{"formula": "4H-carborundum", "case": "Cu-for-Si substitution, 4H phase, Si h-site, charge q = 0, 3 unpaired spins", "xc": "r2SCAN + T-matrix", "remark": "not checked against measurements; leaves out scattering by the defect's spin or reorientation", "lowest-lying phonon scattering resonance frequency, phase-shift derived, sharp or broad [THz]": 5.3}
{"formula": "wurtzite aluminium nitride", "case": "P-for-Al substitution, charge state q = 0", "xc": "PBEsol (partly with r2SCAN force constants) + T-matrix", "remark": "not checked against measurements", "lowest-lying phonon scattering resonance frequency, phase-shift derived, sharp or broad [THz]": 4.1}